Computed values

Formula & Space group & System & Theory & Remark & Result \\
\hline
hexagonal Si$_{2}$Ta & - & (0001) facet, 6.5 Å film & DFT-LDA & - & density of states within about 0.2 eV of the Fermi level 0.804 states/eV per atom \\
Br$_{2}$CuO$_{2}$Sr$_{2}$ & I4/mmm & (100) facet, 10.0 Å film & GGA-PBE & doubtful & density of states within about 0.2 eV of the Fermi level 0.148 states/eV per atom \\
HfMoN$_{2}$ & P$\bar{6}$m2 & (11$\bar{2}$0) facet, 8.9 Å film & GGA-PBE & - & density of states within about 0.2 eV of the Fermi level 0.456 states/eV per atom \\
rock salt CdO & - & (001) facet, 11.7 Å film & GGA-PBEsol & - & density of states within about 0.2 eV of the Fermi level 0.059 states/eV per atom \\
NTi & - & (001) facet, 8.4 Å film & PW91 & - & density of states within about 0.2 eV of the Fermi level 0.524 states/eV per atom \\
FeMn$_{2}$Sn & Ama2 & - & GGA-PBE & - & density of states within about 0.2 eV of the Fermi level 0.904 states/eV per atom; spin polarisation near the Fermi level 19.25 %; largest spin moment on one atom 1.939 μB \\
In & - & (001)-oriented slab, about 11 Å thick & r²SCAN & doubtful: the k-mesh, or the interpolation on it, may be too coarse & density of states within about 0.2 eV of the Fermi level 0.469 states/eV per atom \\
SnSb & - & (001) film, about 9 Å thick, with Ge for the outermost Sn & GGA-PBEsol & - & density of states within about 0.2 eV of the Fermi level 0.594 states/eV per atom \\
Ge$_{2}$HfTi & Amm2 & - & GGA-PBE & - & density of states within about 0.2 eV of the Fermi level 0.461 states/eV per atom; mean Fermi velocity 4.132 10⁵ m/s \\
HfSi$_{2}$Ti & P2$_{1}$/m & (110) facet, 15.1 Å film & GGA-PBE & - & density of states within about 0.2 eV of the Fermi level 0.577 states/eV per atom \\
W2C & Pbcn & (010) surface, 12.1 Å film & GGA-PBEsol & - & density of states within about 0.2 eV of the Fermi level 0.536 states/eV per atom \\
C$_{3}$Ta$_{2}$V & Immm & (010) facet, 8.7 Å film & optB88-vdW & - & density of states within about 0.2 eV of the Fermi level 0.392 states/eV per atom \\